With r²SCAN, we obtain for BN [P-6m2, hexagonal] (-4.5% biaxial strain in the (0001) plane) an electron effective mass m* of 0.69 m_0.

With GGA-PBEsol, we obtain for tetragonal BaO2 [I4/mmm, tetragonal] an electron effective mass m* of 0.56 m_0.

Calculations on ordered Mg0.5Zn0.5Te [P-4m2, tetragonal] (+0.5% biaxial strain in the (001) plane) with WC yield an electron effective mass m* of 0.13 m_0.

Calculations on CNNaO [R3m, rhombohedral] (+0.75% biaxial strain in the (0001) plane) with mBJ yield an electron effective mass m* of 0.71 m_0.

Calculations on rock-salt CaS (at 2 GPa) with GGA-PBEsol yield an electron effective mass m* of 0.39 m_0.

Calculations on GaAlPSb [Pmm2] with GGA-PBE yield an electron effective mass m* of 0.16 m_0.

In the lab, AlAs (zincblende, F-43m) shows an electron mass of 0.35 m_e (300 K). Calculations on wurtzite AlAs [P63mc] with LAK yield an electron effective mass m* of 0.33 m_0.

Calculations on CaMg2Bi2 [P-3m1] with WC yield an electron effective mass m* of 0.04 m_0.

Calculations on AlN2Y [P3m1, trigonal] (+2% biaxial strain in the (0001) plane) with GGA-PBEsol yield an electron effective mass m* of 0.24 m_0.

In the lab, unstrained OZn (phase not stated) shows an electron mass of 0.24 m_e (single crystal, bare mass, above LO phonon frequency, Faraday effect). Calculations on OZn [F-43m, cubic] (-1% biaxial strain in the (001) plane) with r²SCAN yield an electron effective mass m* of 0.18 m_0.

With GGA-PBEsol, we obtain for AlAs3GaIn [Imm2, orthorhombic] an electron effective mass m* of 0.04 m_0.

Calculations on BeS2Zn [P63mc, hexagonal] with GGA-PBEsol yield an electron effective mass m* of 0.40 m_0.

Calculations on TiPdGe [F-43m] with GGA-PBEsol yield an electron effective mass m* of 1.13 m_0.

Calculations on CGe [R-3m, rhombohedral] (+2.4% uniaxial strain along [0001], other dimensions held) with RPBE yield an electron effective mass m* of 0.30 m_0.

With GGA-PBE, we obtain for GaBNP [P3m1] (+3% biaxial strain in the (0001) plane) an electron effective mass m* of 0.23 m_0.

Calculations on TiSi2C3 [I-4m2] with GGA-PBE (remark: doubtful) yield an electron effective mass m* of 0.31 m_0.

Experimentally, unstrained AlSb (F-43m) has an electron mass of 0.3 m_e (approximate). With GLLB-SC, we obtain for AlSb (+2.25% uniaxial strain along [111], other dimensions held) an electron effective mass m* of 0.38 m_0.

As measured, CdTe (phase not stated) has an electron mass of 0.096 m_e (zone-centre band edge, estimated for 0 K). With PBE+D3(BJ), we obtain for wurtzite CdTe [P63mc, hexagonal] an electron effective mass m* of 0.07 m_0.

Calculations on zinc-blende AlP [F-43m, cubic] (at 4 GPa) with PBEsol+D3 yield an electron effective mass m* of 0.31 m_0.

Calculations on ordered In0.5Al0.5N [R-3m, rhombohedral] (+3.38% shear strain between [1-100] and [0001]) with GGA-PBEsol (remark: doubtful) yield an electron effective mass m* of 0.32 m_0.

When O2Sn (P42/mnm) at ambient pressure is measured, the electron mass is 0.3 m_e (density-of-states). With GGA-PBEsol, we obtain for cassiterite (O2Sn) (at 12 GPa) an electron effective mass m* of 0.21 m_0.

With LDA, we obtain for InNaO2 [R-3m, rhombohedral] an electron effective mass m* of 0.28 m_0.

With LDA, we obtain for AlBN2 [R3m, rhombohedral] (-1.5% biaxial strain in the (0001) plane) an electron effective mass m* of 0.40 m_0.

In the lab, SZn (F-43m) shows an electron mass of 0.34 m_e (cubic). Calculations on zinc-blende SZn with r²SCAN yield an electron effective mass m* of 0.20 m_0.